When conduction electrons in AuKF6 [R-3m, no. 166] is calculated with HSE06 with spin–orbit coupling, the thermoelectric power (TEP) at 600 K with doping of 1e+18 per cubic centimetre is -856 μV K⁻¹, the thermoelectric power (TEP) at 600 K with doping of 1e+19 per cubic centimetre is -657 μV K⁻¹, the thermoelectric power (TEP) at 600 K with doping of 1e+20 per cubic centimetre is -459 μV K⁻¹ and the thermoelectric power (TEP) at 600 K with doping of 1e+21 per cubic centimetre is -259 μV K⁻¹. We ran r2SCAN with spin–orbit coupling on conduction electrons in AlSr2SiP [P2_1/m, no. 11] (remark: The undoped crystal's own electrons and holes change the coefficient by 10 μV/K or more up to 10¹⁹ per cm³ at 600 K and up to 10²⁰ at 900 K, and the second set's often at heavier doping and lower temperature too. Those values, of which some even have their sign reversed, hang on the gap, and on giving electrons and holes the same relaxation time. r2SCAN usually makes a gap too narrow. HSE06 gives these bands a gap of 0.73 eV) and found that its thermoelectric power (TEP) at 600 K with doping of 1e+18 per cubic centimetre is -138 μV K⁻¹, its thermoelectric power (TEP) at 600 K with doping of 1e+19 per cubic centimetre is -418 μV K⁻¹, its thermoelectric power (TEP) at 600 K with doping of 1e+20 per cubic centimetre is -244 μV K⁻¹ and its thermoelectric power (TEP) at 600 K with doping of 1e+21 per cubic centimetre is -79 μV K⁻¹. We ran r2SCAN with spin–orbit coupling on valence-band holes in CdCu2SiSe2S2 [C2, no. 5] (remark: The undoped crystal's own electrons and holes change the coefficient by 10 μV/K or more up to 10¹⁸ per cm³ at 900 K, and the second set's often at heavier doping and lower temperature too. Those values hang on the gap, and on giving electrons and holes the same relaxation time. r2SCAN usually makes a gap too narrow. HSE06 gives these bands a gap of 1.85 eV) and found that its thermoelectric power (TEP) at 600 K with doping of 1e+18 per cubic centimetre is 730 μV K⁻¹, its thermoelectric power (TEP) at 600 K with doping of 1e+19 per cubic centimetre is 532 μV K⁻¹, its thermoelectric power (TEP) at 600 K with doping of 1e+20 per cubic centimetre is 339 μV K⁻¹ and its thermoelectric power (TEP) at 600 K with doping of 1e+21 per cubic centimetre is 171 μV K⁻¹. When conduction electrons in SnHgCuAgTe4 [I-4, no. 82] is calculated with r2SCAN with spin–orbit coupling (remark: The undoped crystal's own electrons and holes change the coefficient by 10 μV/K or more up to 10¹⁹ per cm³ at 300 K, up to 10²⁰ at 600 K and up to 10²⁰ at 900 K, and the second set's often at heavier doping and lower temperature too. Those values hang on the overlap, and on giving electrons and holes the same relaxation time. r2SCAN can close a real gap. HSE06 gives these bands a gap of 0.11 eV), the thermoelectric power (TEP) at 600 K with doping of 1e+18 per cubic centimetre is -28 μV K⁻¹, the thermoelectric power (TEP) at 600 K with doping of 1e+19 per cubic centimetre is -33 μV K⁻¹, the thermoelectric power (TEP) at 600 K with doping of 1e+20 per cubic centimetre is -69 μV K⁻¹ and the thermoelectric power (TEP) at 600 K with doping of 1e+21 per cubic centimetre is -32 μV K⁻¹. We ran r2SCAN with spin–orbit coupling on holes in ErB2C2 [P4/mbm] (remark: The undoped crystal's own electrons and holes change the coefficient by 10 μV/K or more up to 10²¹ per cm³ at 300 K, up to 10²¹ at 600 K and up to 10²¹ at 900 K, and the second set's often at heavier doping and lower temperature too. Those values, of which some even have their sign reversed, hang on the overlap, and on giving electrons and holes the same relaxation time. r2SCAN can close a real gap. In the DFT code and without spin-orbit coupling, HSE06 gives these bands no gap) and found that its thermoelectric power (TEP) at 600 K with doping of 1e+18 per cubic centimetre is -10 μV K⁻¹, its thermoelectric power (TEP) at 600 K with doping of 1e+19 per cubic centimetre is -10 μV K⁻¹, its thermoelectric power (TEP) at 600 K with doping of 1e+20 per cubic centimetre is -10 μV K⁻¹ and its thermoelectric power (TEP) at 600 K with doping of 1e+21 per cubic centimetre is -11 μV K⁻¹. When conduction electrons in Hg3Te2Br2 [I2_13, no. 199] is calculated with r2SCAN with spin–orbit coupling, the thermoelectric power (TEP) at 600 K with doping of 1e+18 per cubic centimetre is -594 μV K⁻¹, the thermoelectric power (TEP) at 600 K with doping of 1e+19 per cubic centimetre is -396 μV K⁻¹, the thermoelectric power (TEP) at 600 K with doping of 1e+20 per cubic centimetre is -207 μV K⁻¹ and the thermoelectric power (TEP) at 600 K with doping of 1e+21 per cubic centimetre is -70 μV K⁻¹. We ran HSE06 with spin–orbit coupling on valence-band holes in TaAgS3 [Cmcm, no. 63] and found that its thermoelectric power (TEP) at 600 K with doping of 1e+18 per cubic centimetre is 337 μV K⁻¹, its thermoelectric power (TEP) at 600 K with doping of 1e+19 per cubic centimetre is 310 μV K⁻¹ and its thermoelectric power (TEP) at 600 K with doping of 1e+20 per cubic centimetre is 135 μV K⁻¹. We ran HSE06 with spin–orbit coupling on electrons in CaC2O4 [Pmna] and found that its thermoelectric power (TEP) at 600 K with doping of 1e+18 per cubic centimetre is -776 μV K⁻¹, its thermoelectric power (TEP) at 600 K with doping of 1e+19 per cubic centimetre is -578 μV K⁻¹, its thermoelectric power (TEP) at 600 K with doping of 1e+20 per cubic centimetre is -379 μV K⁻¹ and its thermoelectric power (TEP) at 600 K with doping of 1e+21 per cubic centimetre is -178 μV K⁻¹.